Calculated properties

We ran transition-state theory on ωB97M-V//r2SCAN+rVV10 with a CCSD(T) cluster correction on the ligand transfer F* + SiHCl(CH3)2 → H* + SiFCl(CH3)2, which hands H to a top Si atom (originally bonded to 3 O and 1 F) on amorphous SiO2 surface with an F coverage of 4.1 nm⁻² (surface area of 1.45 nm² per cell) (remark: r2SCAN+rVV10 missed its lab check on barriers; one patch of a glass that a learned potential made; the surface is metastable, as it has a lower form) and found that its log10 of the rate of crossing the barrier in s⁻¹ (from the gas at 1 Torr, per free site, 150 °C) is -19.2, its log10 of the rate of crossing the barrier in s⁻¹ (from the gas at 1 Torr, per free site, 250 °C) is -15.4, its log10 of the rate of crossing the barrier in s⁻¹ (from the gas at 1 Torr, per free site, 350 °C) is -12.9, its log10 of the rate constant of crossing the barrier in s⁻¹ (from the adsorbed state, 150 °C) is -12.5, its log10 of the rate constant of crossing the barrier in s⁻¹ (from the adsorbed state, 250 °C) is -7.9 and its log10 of the rate constant of crossing the barrier in s⁻¹ (from the adsorbed state, 350 °C) is -4.7.